Computed values

PBE+D4 run on Tl₆Al₅GaS₃Se₉ (No. 157) (remark: doubtful: it includes the strain energy of another functional's geometry) finished: enthalpy of mixing ΔH_mix from the P3m1 end members Tl₂Ga₂SSe₃ and Tl₂Al₂SSe₃ = -2.794 meV atom⁻¹